First-principles data

crystal  space group  case  theory  result
Sc2NbB6  P6/mmm  -  rSCAN  density of states within about 0.2 eV of the Fermi energy 0.175 states/eV per atom
NiCoCaGe2  I-4m2  -3% biaxial strain in the (001) plane  DFT-HSE06  density of states within about 0.2 eV of the Fermi energy 0.367 states/eV per atom; spin polarisation near the Fermi level 12.48 %; maximum local spin moment 1.538 Bohr magnetons